Calculated properties

crystal  space group  system  theory  result
Mg4CdO5  Immm  (010) surface, 8.6 Å film  DFT (LDA)  ionization energy 5.26 eV
Pt2GeSi(100)  Pmn21  film thickness 3.6 Å  PET-OMat-S (machine-learned potential)  surface energy σ 0.83 J/m2